[RPBE//r²SCAN+rVV10] clean Si(001)-2×1, reaction SiHCl3(g) → SiCl3* + H* (dissociative adsorption) at the two atoms of one dimer (bare Si and bare Si), 2.36 nm² cell (remark: not checked against measurements): adsorption energy prior to reaction, negative for binding = 0.15 eV, energy of reaction, from isolated reactants to product = -1.53 eV
[rev-vdW-DF2//r²SCAN+rVV10] fluorinated wurtzite ZnO(10-10), with 11.9 F per nm², ligand transfer F* + BBr3 → Br* + BFBr2, which hands Br to a top Zn atom (originally bonded to 4 F and 1 O), 1.34 nm² cell (remark: not checked against measurements; the surface is metastable, as it has a lower form): pre-reaction adsorption energy, negative for a bound state = -1.00 eV, E_rxn, isolated reactants to isolated products = -1.33 eV, reaction energy from the separated reactants to the adsorbed products, before desorption = -2.12 eV, product desorption energy = 0.79 eV
[ωB97M-V//r²SCAN+rVV10] amorphous Si3N4 with 4.3 NH2 and 4.3 NH per nm², reaction N-H* + HfCl4 → N-HfCl3* + HCl (first ligand exchange), surface cell area 1.16 nm² (remark: not checked against measurements; one patch of a glass that a learned potential made): adsorption energy prior to reaction, negative for binding = -2.29 eV
[ωB97M-V//r²SCAN+rVV10 with a CCSD(T) cluster correction] α-cristobalite SiO2(101) with 4.9 single silanols per nm², reaction O-AlMeCl* + NH3 → O-AlCl(NH2)* + CH4 (co-reactant's ligand exchange; following O-H* + AlMe2Cl → O-AlMeCl* + CH4; the grafted Al is bonded to one O and one OH of the surface), 1.63 nm² cell (remark: not checked against measurements): adsorption energy prior to reaction, negative for binding = -1.20 eV, energy of reaction between isolated reactants and isolated products = -0.84 eV, reaction energy from separated reactants to adsorbed products, before desorption = -1.02 eV, desorption energy of the gaseous product = 0.17 eV
[RPBE//r²SCAN+rVV10] 4H-SiC(0001), with one OH on each top Si atom, etch step (*C)3Si(OH) + HF(g) → (*C)3SiF + H2O(g) (HF replacing OH), 0.98 nm² cell (remark: not checked against measurements; on the hexagonally stacked one of this polytype's two terraces): pre-reaction adsorption energy (negative = favorable) = -0.18 eV, E(separated products) − E(separated reactants) = -0.29 eV, reaction energy from separated reactants to adsorbed products = -0.38 eV, desorption energy of the gas-phase product = 0.09 eV
[HSE06-D3(BJ)//r²SCAN+rVV10] alpha-AlF3 (01-12), 6-fold coordinated site, ligand transfer F* + BCl3 → Cl* + BFCl2, which hands Cl to a top Al atom (originally bonded to 6 F; already with 1 Cl in place of as many F), surface unit cell of 1.92 nm² (remark: not checked against measurements): pre-reaction adsorption energy, negative for a bound state = -0.96 eV
[r²SCAN+rVV10] otherwise H-saturated Ge(110), reaction GeH3CH3(g) → GeH2CH3* + H* (dissociative adsorption) at two bonded surface atoms (bare Ge and bare Ge), surface cell area 1.36 nm² (remark: not checked against measurements): adsorption energy prior to reaction, negative for binding = -0.47 eV, energy of reaction, from isolated reactants to product = -1.74 eV
[r²SCAN+rVV10] clean Si(001)-(2×1), reaction SiH3CH3(g) → SiH2CH3* + H* (dissociative adsorption) at the two atoms of one dimer (bare Ge and bare Ge), surface cell area 2.36 nm² (remark: not checked against measurements): adsorption energy prior to reaction, negative for binding = -0.53 eV, energy of reaction, from isolated reactants to product = -1.72 eV
[HSE06-D3(BJ)//r²SCAN+rVV10] adsorbate-free amorphous HfO2, etch step *HfCl + *O + HCl(g) → *HfCl-Cl + *O-H (HCl splitting its H-Cl bond; once the site has reacted with 1 HCl), surface unit cell of 1.19 nm² (remark: not checked against measurements; one patch of a glass that a learned potential made): pre-reaction adsorption energy, negative for a bound state = -0.63 eV
[ωB97M-V//r²SCAN+rVV10] fluorinated (010)-oriented beta-phase Ga2O3, fluorine areal density 11.6×10¹⁴ cm⁻², ligand transfer F* + TiCl4 → Cl* + TiFCl3, which hands Cl to a top Ga atom (originally bonded to 3 F and 2 O; already with 1 Cl in place of as many F), surface unit cell of 1.37 nm² (remark: not checked against measurements; the surface is metastable, as it has a lower form): pre-reaction adsorption energy, negative for a bound state = -1.25 eV, reaction energy from the separated reactants to the adsorbed products, before desorption = -1.45 eV
[RPBE//r²SCAN+rVV10] NH2- and H-covered AlN(10-10), each outermost Al bearing one NH2 and each outermost N one H, reaction N-AlMeCl* + NH3 → N-AlCl(NH2)* + CH4 (co-reactant's ligand exchange; following N-H* + AlMe2Cl → N-AlMeCl* + CH4; the grafted Al is bonded to one N and one NH2 of the surface), surface cell area 0.93 nm² (remark: not checked against measurements): adsorption energy prior to reaction, negative for binding = 0.06 eV, energy of reaction between isolated reactants and isolated products = -1.03 eV, energy change from the separated reactants to the separated products, at the energetically preferred site found = -1.05 eV, reaction energy from separated reactants to adsorbed products, before desorption = -0.90 eV, desorption energy of the gaseous product = -0.13 eV
[rev-vdW-DF2//r²SCAN+rVV10] Ir(111) clean surface, reaction WCl5 → WCl4* + Cl* (dissociative adsorption), surface cell area 1.02 nm² (remark: not checked against measurements): adsorption energy prior to reaction, negative for binding = -3.22 eV, energy of reaction, from isolated reactants to product = -3.31 eV
[RPBE//r²SCAN+rVV10] clean GaAs(110), reaction PH3(g) → PH2* + H* (dissociative adsorption; PH2 goes to the Ga atom and H to the As atom) at two top atoms that surface each other across a trough (bare Ga and bare As), 1.35 nm² cell (remark: not checked against measurements): adsorption energy prior to reaction, negative for binding = -0.18 eV, energy of reaction, from isolated reactants to product = 0.31 eV
[ωB97M-V//r²SCAN+rVV10 with a CCSD(T) cluster correction] H-covered Si0.75Ge0.25(001)-2×1, strained to the lattice of Si (−1.0%), reaction Si3H8(g) + H* → SiH3* + Si2H6(g) (exchange with a surface group; the molecule's Si atom gives one of its own H atoms to the leaving group, and takes the surface's) at a surface Si atom, 2.36 nm² cell (remark: not checked against measurements; one random arrangement of the alloy): adsorption energy prior to reaction, negative for binding = -0.59 eV, energy of reaction between isolated reactants and isolated products = -0.28 eV, reaction energy from separated reactants to adsorbed products, before desorption = -0.62 eV, desorption energy of the gaseous product = 0.34 eV
[r²SCAN+rVV10] clean m-ZrO2 (-111) surface, etch step COF2(g) → COF (on 1 O and 1 Zr) + F (on 1 Zr) (COF2 breaking its C-F bond), 1.33 nm² supercell (remark: not checked against measurements): pre-reaction adsorption energy (negative = favorable) = -0.76 eV, ΔE_rxn from isolated reactants to product = -3.07 eV
[r²SCAN+rVV10] TiN(111), with a full layer of NH in the places of the next N, reaction N-H* + InMe3 → N-InMe2* + CH4 (first ligand exchange), surface cell area 0.93 nm² (remark: not checked against measurements): adsorption energy prior to reaction, negative for binding = -0.74 eV, energy of reaction between isolated reactants and isolated products = -1.37 eV, reaction energy from separated reactants to adsorbed products, before desorption = -1.58 eV, desorption energy of the gaseous product = 0.20 eV